Calculated properties

We ran r2SCAN meta-GGA on an In atom (with a share of the trapped electrons; neighbours O at 2.14, 2.24, 2.27 and 2.31 Å; nearest metal Zn at 2.80 Å; 2.67 Å from the defect) at interstitial H (charge -1; as a hydroxyl; nearest metals In at 2.3 Å, Zn at 2.4 Å, In at 2.5 Å, Zn at 2.5 Å and In at 2.7 Å) in amorphous InGaZnO_x (In/Ga/Zn molar ratio 4/1/1) (remark: not checked against measurements; a learned potential made the glass; it may ionize in a larger cell; metals trap two of the electrons, and in HSE06 such forms are almost never as stable as charge +1; without the cell's charged background, about 0.2 eV higher per unit of positive charge; with the core hole its sign may differ) and found that its initial-state In 1s core-level binding energy shift relative to the In average in the defect-free film is 0.23 eV and its In 1s binding energy shift without final-state effects, relative to the same atom in the absence of the defect is 0.35 eV.
We ran r2SCAN meta-GGA on an In atom (bonded to 5 O; 2.73 Å from the defect) at interstitial H (charge -1; as a hydroxyl; nearest metals Ga at 2.4 Å, In at 2.5 Å, In at 2.7 Å, In at 2.9 Å and In at 3.1 Å) in am-InGaZnO₄ (remark: not checked against measurements; a learned potential made the glass; metals trap two of the electrons, and in HSE06 such forms are almost never as stable as charge +1; includes a lasting rearrangement of the glass; without the cell's charged background, about 0.2 eV higher per unit of positive charge; with the core hole its sign may differ) and found that its initial-state In 1s core-level binding energy shift relative to the In average in the defect-free film is 0.51 eV and its In 1s binding energy shift without final-state effects, relative to the same atom in the absence of the defect is 0.36 eV.
When an In atom (with a share of the trapped electrons; neighbours O at 2.16, 2.17, 2.18, 2.23 and 2.33 Å; nearest metal In at 3.15 Å; 2.03 Å from the defect) at an O vacancy (charge 0; the missing O was bonded to 3 In; nearest metals In at 1.9 Å, In at 2.0 Å, In at 2.3 Å, In at 3.5 Å and In at 3.8 Å) in amorphous InGaZnO_x (In/Ga/Zn molar ratio 10/1/1) is calculated with r2SCAN meta-GGA (remark: not checked against measurements; a learned potential made the glass; it may ionize in a larger cell; with the core hole its sign may differ), the initial-state In 1s core-level binding energy shift relative to the In average in the defect-free film is 0.17 eV and the In 1s binding energy shift without final-state effects, relative to the same atom in the absence of the defect is 0.60 eV.
We ran r2SCAN meta-GGA on an In atom (neighbours O at 2.10, 2.12, 2.13, 2.13 and 2.17 Å; nearest metal Zn at 2.94 Å; 2.32 Å from the defect) at an O vacancy (charge +2; the missing O was bonded to 2 In, 1 Ga and 1 Zn; nearest metals In at 2.3 Å, In at 2.3 Å, Zn at 2.5 Å, Ga at 2.9 Å and In at 3.3 Å) in amorphous InGaZnO_x (In/Ga/Zn molar ratio 5/1/3) (remark: not checked against measurements; a learned potential made the glass; the structure isn't a minimum in HSE06; includes a lasting rearrangement of the glass; without the cell's charged background, about 0.2 eV higher per unit of positive charge; with the core hole its sign may differ) and found that its initial-state In 1s core-level binding energy shift relative to the In average in the defect-free film is 0.33 eV and its In 1s binding energy shift without final-state effects, relative to the same atom in the absence of the defect is 0.42 eV.
We ran r2SCAN meta-GGA on an In atom (bonded to 7 O; 3.97 Å from the defect) at an O vacancy holding one H (charge +1; as H on metal; the missing O was bonded to 3 In; nearest metals In at 1.6 Å, In at 2.2 Å, In at 2.4 Å, In at 3.1 Å and In at 3.8 Å) in amorphous In2O3 (remark: not checked against measurements; a learned potential made the glass; includes a lasting rearrangement of the glass; without the cell's charged background, about 0.2 eV higher per unit of positive charge; with the core hole its sign may differ) and found that its initial-state In 1s core-level binding energy shift relative to the In average in the defect-free film is 0.26 eV and its In 1s binding energy shift without final-state effects, relative to the same atom in the absence of the defect is 0.07 eV.
When an In atom (bonded to 5 O and 1 H; to 6 O without the defect; 2.16 Å from the defect) at an O vacancy holding one H (charge +1; as H on metal; the missing O was bonded to 4 In; nearest metals In at 2.0 Å, In at 2.4 Å, In at 2.5 Å, In at 2.6 Å and In at 3.2 Å) in non-crystalline In-Ga oxide of metal composition In:Ga = 3:1 is calculated with r2SCAN meta-GGA (remark: not checked against measurements; a learned potential made the glass; without the cell's charged background, about 0.2 eV higher per unit of positive charge; with the core hole its sign may differ), the initial-state In 1s core-level binding energy shift relative to the In average in the defect-free film is -0.25 eV and the In 1s binding energy shift without final-state effects, relative to the same atom in the absence of the defect is 0.28 eV.
When an In atom (bonded to 6 O; 3.89 Å from the defect) at interstitial H (charge -1; as a hydroxyl; nearest metals In at 2.5 Å, In at 2.7 Å, Zn at 2.8 Å, Zn at 2.8 Å and In at 2.9 Å) in amorphous In-Ga-Zn oxide (In:Ga:Zn = 2:1:1) is calculated with r2SCAN meta-GGA (remark: not checked against measurements; a learned potential made the glass; the structure isn't a minimum in HSE06; metals trap two of the electrons, and in HSE06 such forms are almost never as stable as charge +1; includes a lasting rearrangement of the glass; without the cell's charged background, about 0.2 eV higher per unit of positive charge; with the core hole its sign may differ), the initial-state In 1s core-level binding energy shift relative to the In average in the defect-free film is -0.26 eV and the In 1s binding energy shift without final-state effects, relative to the same atom in the absence of the defect is 0.28 eV.
When an In atom (bonded to 6 O; to 5 O without the defect; 3.20 Å from the defect) at interstitial H (charge -1; as H on metal; nearest metals Zn at 1.7 Å, Zn at 1.8 Å, In at 2.4 Å, In at 3.2 Å and Ga at 3.2 Å) in amorphous In-Ga-Zn oxide (In:Ga:Zn = 4:2:3) is calculated with r2SCAN meta-GGA (remark: not checked against measurements; a learned potential made the glass; usually not the lowest form at this charge; includes a lasting rearrangement of the glass; without the cell's charged background, about 0.2 eV higher per unit of positive charge; with the core hole its sign may differ), the initial-state In 1s core-level binding energy shift relative to the In average in the defect-free film is -0.04 eV and the In 1s binding energy shift without final-state effects, relative to the same atom in the absence of the defect is -0.22 eV.
When an In atom (bonded to 6 O; 3.53 Å from the defect) at interstitial H (charge +1; as a hydroxyl; nearest metals Ga at 2.5 Å, Ga at 2.6 Å, In at 2.9 Å, In at 3.3 Å and Zn at 3.5 Å) in amorphous InGaZnO_x (In/Ga/Zn molar ratio 1/3/2) is calculated with r2SCAN meta-GGA (remark: not checked against measurements; a learned potential made the glass; without the cell's charged background, about 0.2 eV higher per unit of positive charge; with the core hole its sign may differ), the initial-state In 1s core-level binding energy shift relative to the In average in the defect-free film is -0.01 eV and the In 1s binding energy shift without final-state effects, relative to the same atom in the absence of the defect is -0.01 eV.
When an In atom (bonded to 5 O; 3.51 Å from the defect) at interstitial H (charge -1; as H on metal; nearest metals Zn at 1.7 Å, Zn at 1.8 Å, In at 2.2 Å, Zn at 3.3 Å and Zn at 3.3 Å) in non-crystalline In-Zn oxide of metal composition In:Zn = 1:1 is calculated with r2SCAN meta-GGA (remark: not checked against measurements; a learned potential made the glass; usually not the lowest form at this charge; includes a lasting rearrangement of the glass; without the cell's charged background, about 0.2 eV higher per unit of positive charge; with the core hole its sign may differ), the initial-state In 1s core-level binding energy shift relative to the In average in the defect-free film is -0.11 eV and the In 1s binding energy shift without final-state effects, relative to the same atom in the absence of the defect is -0.26 eV.
We ran r2SCAN meta-GGA on an In atom (neighbours O at 2.13, 2.13, 2.24, 2.30 and 2.37 Å; H at 1.88 Å; nearest metal In at 3.15 Å; 1.88 Å from the defect) at an O vacancy holding one H (charge +1; as H on metal; the missing O was bonded to 2 In and 1 Ga; nearest metals In at 1.8 Å, In at 2.0 Å, Ga at 2.8 Å, In at 3.6 Å and Ga at 3.7 Å) in amorphous In-Ga oxide (In:Ga = 1:1) (remark: not checked against measurements; a learned potential made the glass; includes a lasting rearrangement of the glass; without the cell's charged background, about 0.2 eV higher per unit of positive charge; with the core hole its sign may differ) and found that its initial-state In 1s core-level binding energy shift relative to the In average in the defect-free film is 0.03 eV and its In 1s binding energy shift without final-state effects, relative to the same atom in the absence of the defect is 0.53 eV.
We ran r2SCAN meta-GGA on an In atom (bonded to 6 O; 3.69 Å from the defect) at an O vacancy holding one H (charge +1; as H on metal; the missing O was bonded to 2 In, 1 Ga and 1 Zn; nearest metals Zn at 1.8 Å, In at 2.0 Å, In at 2.1 Å, Ga at 2.8 Å and Ga at 3.5 Å) in amorphous InGaZnO_x (In/Ga/Zn molar ratio 3/1/2) (remark: not checked against measurements; a learned potential made the glass; without the cell's charged background, about 0.2 eV higher per unit of positive charge; with the core hole its sign may differ) and found that its initial-state In 1s core-level binding energy shift relative to the In average in the defect-free film is 0.01 eV and its In 1s binding energy shift without final-state effects, relative to the same atom in the absence of the defect is -0.15 eV.